compound  space group  theory  remark  hole conductivity effective mass (directional harmonic mean) [m_0]
Al1 Na1 S2  No. 166  HSE06  doubtful  0.726